{"formula": "Ca₂AuN", "sg": "Cmcm", "case": "(010) facet", "xc": "r2SCAN+rVV10", "surface formation energy [J/m²]": 0.82}
{"formula": "Ba₃Mo₂O₇", "sg": "I4/mmm", "xc": "r²SCAN", "modulus of elasticity in shear [GPa]": 67, "elastic modulus (E) [GPa]": 172}
{"formula": "Sr2GaSbO6", "sg": "I4/m", "xc": "r²SCAN", "remark": "without LO-TO splitting", "ω_max(Γ) [cm⁻¹]": 784}
{"formula": "InGaSb2", "sg": "I-42d", "xc": "r²SCAN", "modulus of elasticity in shear [GPa]": 28, "elastic modulus (E) [GPa]": 70}